DFT results

SiP, Al substituting for Si in a sheet, 1 in 32 by r2SCAN => a-axis length 3.532 Å, vertical distance between the top and bottom atoms 4.396 Å, ⟨dNN⟩ (dopant site, 4-fold coordination) 2.376 Å, areal strain based on area per atom 0.691 %
La3PbC (space group R-3m, rhombohedral), Bi substituting for Pb, substitution level 1/7 by r2SCAN => a-axis length 7.408 Å, c-axis length 9.073 Å, ⟨dNN⟩ (dopant site, 12-fold coordination) 3.722 Å, relative change in volume per atom -0.121 %
In5GaN6 (space group P2, monoclinic) by r2SCAN => a-axis length 4.921 Å, unit cell dimension b 4.921 Å, c-axis length 7.768 Å
Na2SrThTe4 (space group P2/m, monoclinic), Cl substituting for Te (next to 3 Na, 1 Sr and 2 Th), substitution level 1/16 by HSE06 => a-axis length 7.941 Å, unit cell dimension b 4.558 Å, c-axis length 7.998 Å, ⟨dNN⟩ (dopant site, 6-fold coordination) 3.398 Å, relative change in volume per atom -0.815 %